{"compound": "clean (110) surface of molybdenum", "system": "Cl atom (bonded to Al, and to Mo of the surface) of intact adsorbed AlCl3, areal coverage of 0.89 per square nanometer", "method": "PBEsol ΔSCF on r2SCAN+rVV10 geometries", "remark": "not checked against measurements; at best metastable, as a reacted form is lower", "core-level Cl 2p3/2 binding-energy shift (relative to Cl bonded to Al in gaseous AlCl3, after adding the adsorbate-free surface's work function) [eV]": -2.77}
{"compound": "amorphous SiO2 with 4.1 OH per nm²", "system": "Cl atom (in Cl2Si; bonded to Si; one of 2 alike) of reacted SiCl2 (inserted into a surface Si-O bond), coverage 0.69 per nm²", "method": "r2SCAN ΔSCF on r2SCAN+rVV10 geometries", "remark": "not checked against measurements; one small patch, and a learned potential made the glass; the surface is metastable, as it has a lower form; other products may be lower", "core-level Cl 2p3/2 binding-energy shift (relative to Cl bonded to Si in gaseous SiCl2) [eV]": -0.61, "initial-state part of the Cl 2p3/2 shift (relative to Cl bonded to Si in gaseous SiCl2) [eV]": 0.14, "final-state (screening) part of the Cl 2p3/2 shift (relative to Cl bonded to Si in gaseous SiCl2) [eV]": -0.75}
{"compound": "clean (0001)-oriented α-Al2O3 surface", "system": "Cl atom (bonded to Al of the surface) of reacted SiCl4 (split into Cl3Si (on Al and O) and Cl (on Al)), areal coverage of 0.73 per square nanometer", "method": "HSE06 ΔSCF on r2SCAN+rVV10 geometries", "remark": "not checked against measurements; other products may be lower", "core-level Cl 2p3/2 binding-energy shift (relative to Cl bonded to Si in gaseous SiCl4) [eV]": -3.90}
{"compound": "clean RuAl(110)", "system": "Cl atom (bonded to W) of intact adsorbed WCl5, areal coverage of 1.00 per square nanometer", "method": "RPBE ΔSCF on r2SCAN+rVV10 geometries", "remark": "not checked against measurements; at best metastable, as a reacted form is lower; a charge-transfer final state, so the main line may lie higher", "core-level Cl 2p3/2 binding-energy shift (relative to Cl bonded to H in gaseous HCl, after adding the adsorbate-free surface's work function) [eV]": -5.40}